- In2Ga3Al2N7 (Cm), C(N) (next to 3 Al and 1 Ga), substitution level 1/21: hybrid DFT (HSE06) theoretical energy separation between the highest filled and lowest empty states 1.112 eV, net spin magnetisation per cell 1 Bohr magnetons, highest spin moment of any atom 0.461 Bohr magnetons
- Ba4GeTeI2 (P2/m), neutral Ba vacancy (next to 2 Ge, 3 I and 1 Te), 32-atom cell: DFT (PBEsol) (remark: doubtful: the moment doesn't fit the electron count, so bands are partly filled on this k-mesh) theoretical energy separation between the highest filled and lowest empty states 0.000 eV
- In6NPAs4 (C2), neutral P-on-As antisite (site 2 of 4), 36-atom cell: DFT (PBEsol) theoretical energy separation between the highest filled and lowest empty states 0.016 eV
- trigonal Se (P3121), Mn substituting for Se, 11.1% Mn: rVV10 theoretical energy separation between the highest filled and lowest empty states 0.118 eV
- Th2S2SeH2, Bi(Se) in a sheet, substitution level 1/4: r2SCAN+D4 (remark: doubtful: differences from other cells or methods may come from unequal k-meshes, smearings or other settings) theoretical energy separation between the highest filled and lowest empty states 0.000 eV
- CaAsN (P21/m): hybrid DFT (HSE06) theoretical energy separation between the highest filled and lowest empty states 0.029 eV
- In5Ga3As5Sb3 (Cm), neutral In(i), cell size N_atoms = 48: vdW-DF-cx theoretical energy separation between the highest filled and lowest empty states 0.000 eV
- MoTlOCl4, 2D slab: DFT (LDA) theoretical energy separation between the highest filled and lowest empty states 0.304 eV
- Al2Ge2O7 (P21/m), neutral Ge vacancy (site 1 of 2), 44-atom cell: hybrid DFT (HSE06) theoretical energy separation between the highest filled and lowest empty states 3.158 eV, net spin magnetisation per cell 2 Bohr magnetons, highest spin moment of any atom 0.783 Bohr magnetons
- InGa5As3Sb3 (Pmm2): optB86b-vdW theoretical energy separation between the highest filled and lowest empty states 0.000 eV
- Cd2Hg2Se3Te (P3m1): DFT (PBEsol) theoretical energy separation between the highest filled and lowest empty states 0.000 eV
- BaGa4O7 (Pmn21), Pb substituting for Ga (site 2 of 2), 1 in 16: evGW0@r2SCAN theoretical energy separation between the highest filled and lowest empty states 2.456 eV
- MgGeP2 (I-42d), Si substituting for Mg, 1 in 8: DFT (PBEsol) theoretical energy separation between the highest filled and lowest empty states 0.000 eV
- cadmium diarsenide (I4122), Au(As), substitution level 1/16: DFT (LDA) theoretical energy separation between the highest filled and lowest empty states 0.097 eV
- GeSi2 (Pm), neutral Ge(i), cell size N_atoms = 24: mBJ theoretical energy separation between the highest filled and lowest empty states 0.000 eV
- monoclinic WO3 (P21/c), Al substituting for W (site 2 of 2), 1 in 8: DD-PBE0 theoretical energy separation between the highest filled and lowest empty states 1.748 eV, net spin magnetisation per cell 3 Bohr magnetons, highest spin moment of any atom 0.843 Bohr magnetons
- In3Al2As2Sb3 (Cm): DFT (r2SCAN) theoretical energy separation between the highest filled and lowest empty states 0.000 eV
- Si7CGe6 (R3), neutral O(i), cell size N_atoms = 28: r2SCAN0 theoretical energy separation between the highest filled and lowest empty states 1.920 eV
- Ge2As2Te5 (P-3m1), Sc(Te) (next to 3 As), substitution level 1/20: DFT (LDA) theoretical energy separation between the highest filled and lowest empty states 0.000 eV
- Li4OBr2 (I4/mmm), Pt(Li) (10-fold site), substitution level 1/36: DD-RSH-CAM theoretical energy separation between the highest filled and lowest empty states 3.861 eV, net spin magnetisation per cell 1 Bohr magnetons, highest spin moment of any atom 0.628 Bohr magnetons
- MgAg2GeS4 (Pmn21), Sb(Ge), substitution level 1/4: r2SCAN0 theoretical energy separation between the highest filled and lowest empty states 1.711 eV, net spin magnetisation per cell 1 Bohr magnetons, highest spin moment of any atom 0.225 Bohr magnetons
- cubic antiperovskite Ca3GeO (Pm-3m), Si(O), substitution level 1/8: r2SCAN+D3(BJ) (remark: doubtful: the moment doesn't fit the electron count, so bands are partly filled on this k-mesh) theoretical energy separation between the highest filled and lowest empty states 0.000 eV
- RbCaVCl6 (P312), neutral Ca(i), cell size N_atoms = 27: Hartree-Fock theoretical energy separation between the highest filled and lowest empty states 10.99 eV
- La5Rh2Bi (Fmmm), Pb(Bi), substitution level 1/4: WC theoretical energy separation between the highest filled and lowest empty states 0.000 eV